Computed values

Compound  Symmetry  Case  Functional  Result
Ni₄Pt₂Co₃  -  (100) slab, thickness ≈ 11 Å, indices referred to the ordered cell, Cu substituted for the outermost Ni  GGA-PBEsol  work function 4.8 eV
Zr2S3OI4  P1  -  SevenNet-l3i5+D3(BJ) (machine-learned potential)  formation energy -1.3 eV/atom